Simulation summary

Formula  Symmetry  System  Method  Remark  e²qQ/h of ²⁷Al [MHz]  net unpaired spin inside the atomic Voronoi polyhedron [electrons]
θ-Al2O3  C2/m  F on O's site next to Mg on Al's site, charge -1, spin 1/2, on the O site with 3 Al at a mean 1.83 Å and the Al site with 6 O at a mean 1.93 Å, about C1 symmetry, nucleus: Al with 4 O at 1.74 to 1.84 Å, 2.63 Å from the atom with the most spin  DD-PBE0 on HSE06 geometries  this charge is never the stable one  -7.39  0.179
wurtzite AlN  P63mc  Mg on Al's site next to Y on Al's site, charge +1, spin 1, about C1 symmetry, nucleus: Al with 4 N at 1.86 to 1.90 Å, 3.31 Å from the atom with the most spin  r²SCAN on HSE06 geometries  -  4.29  -0.006